First-principles data

Compound & Symmetry & Functional & E$_{form}$ [eV/atom] \\
\hline
cubic DyTl & Pm$\bar{3}$m & DFT-r2SCAN & -0.5 \\